First-principles data

According to HSE06 hybrid DFT, Ta$_{2}$AlC MAX phase has a C33 of 353 GPa, a C44 of 166 GPa and a C66 of 108 GPa.
At the PBE0 level, cubic Mg$_{2}$Pb (Fm$\bar{3}$m) (structure from r2SCAN relaxation) shows a computed smallest direct band-gap energy E$_{g}$,dir of 1.16 eV.